{"formula": "HfO2", "sg": "Pca21", "case": "vacancy of Hf, net spin 1 μB at charge -1 and 0 μB at charge -2", "xc": "DD-r2SCAN", "remark": "such values missed their lab check", "emission width at 0 K (electron capture at charge -1) [eV]": 0.62, "emission width at 0 K (hole capture at charge -2) [eV]": 0.54}
{"formula": "zinc-blende SiGe", "sg": "F-43m", "case": "Rh on Si's site, an ordered alloy, net spin 0 μB at charge +1 and 1 μB at charge 0", "xc": "HISS", "remark": "the same atoms are lower as another defect; such values missed their lab check", "emission width at 0 K (electron capture at charge +1) [eV]": 0.10, "emission width at 0 K (hole capture at charge 0) [eV]": 0.11}
{"formula": "monoclinic ZrO2", "sg": "P21/c", "case": "Hg on Zr's site, net spin 0 μB at charge 0 and 1 μB at charge -1, in a metastable form at charge -1", "xc": "DD-r2SCAN", "remark": "one charge is never the lowest (negative U); one vibration describes it poorly; the host also self-traps holes; such values missed their lab check", "emission width at 0 K (hole capture at charge -1) [eV]": 0.45}
{"formula": "Si (silicon)", "case": "vacancy neighboring a substitutional indium impurity, net spin 2 μB at charge -1 and 1 μB at charge -2", "xc": "DD-r2SCAN", "remark": "it has rearranged away from the named sites; the spin is unsure; such values missed their lab check", "emission width at 0 K (hole capture at charge -2) [eV]": 0.08}
{"formula": "β-silicon nitride", "sg": "P63/m, #176", "case": "nitrogen-site selenium, on the N site with 3 Si neighbours at a mean 1.73 Å, net spin 1 μB at charge 0 and 0 μB at charge -1", "xc": "r²SCAN", "remark": "one charge is never the lowest (negative U); such values missed their lab check", "emission width at 0 K (hole capture at charge -1) [eV]": 0.60}
{"formula": "alpha-aluminum oxide", "sg": "R-3c, #167", "case": "aluminum-site rhodium, net spin 0 μB at charge 0 and 1 μB at charge -1", "xc": "DD-r2SCAN", "remark": "such values missed their lab check", "emission width at 0 K (electron capture at charge 0) [eV]": 0.81, "emission width at 0 K (hole capture at charge -1) [eV]": 0.80}
{"formula": "4H-silicon carbide", "case": "vacancy on the silicon sublattice neighboring carbon-site fluorine, on the hexagonal site of Si and the quasi-cubic site of C, net spin 1 μB at charge -2 and 0 μB at charge -3, in a metastable form at charge -3", "xc": "HISS", "remark": "such values missed their lab check", "emission width at 0 K (hole capture at charge -3) [eV]": 0.43}
{"formula": "sinoite (disilicon dinitride oxide)", "case": "silicon-site zinc, net spin 3 μB at charge +1 and 2 μB at charge 0, in a metastable form at charge 0", "xc": "DD-r2SCAN", "remark": "the spin is unsure; such values missed their lab check", "emission width at 0 K (electron capture at charge +1) [eV]": 0.65}
{"formula": "wurtzite GaN", "sg": "P63mc", "case": "vacancy of Ga next to interstitial H, net spin 1 μB at charge +1 and 2 μB at charge 0", "xc": "DD-r2SCAN", "remark": "the spin is unsure; may be a broken-symmetry spin state; such values missed their lab check", "emission width at 0 K (electron capture at charge +1) [eV]": 0.31}
{"formula": "InGaZnO4", "sg": "P2/m", "case": "Ag on Ga's site, with its cations ordered, net spin 1 μB at charge +1 and 0 μB at charge 0", "xc": "HISS", "remark": "such values missed their lab check", "emission width at 0 K (electron capture at charge +1) [eV]": 0.47}
{"formula": "monoclinic gallium(III) oxide", "case": "vacancy on the gallium sublattice, on the Ga site with 4 O neighbours at a mean 1.84 Å, net spin 2 μB at charge -1 and 1 μB at charge -2, in a metastable form at charge -1", "xc": "DD-r2SCAN", "remark": "one charge is never the lowest (negative U); the host also self-traps holes; such values missed their lab check", "emission width at 0 K (hole capture at charge -2) [eV]": 0.56}
{"formula": "CuAu-I ordered InGaAs2", "sg": "P-4m2, #115", "case": "gallium on the arsenic site, net spin 0 μB at charge 0 and 1 μB at charge -1", "xc": "HSE", "remark": "such values missed their lab check", "emission width at 0 K (hole capture at charge -1) [eV]": 0.11}